Calculated properties

## initially clean bixbyite Y2O3(111) after adsorption of 9.3 HCl/nm², 1.94 nm² cell
r2SCAN+rVV10 results
remark: a rebuilt layer, which a real surface needn't reach; from a provisional projection
mean Cl-Y ICOHP (added Cl bonded to 3 Y): -2.44 eV
mean Cl-Y bond order ICOBI (added Cl bonded to 3 Y): 0.35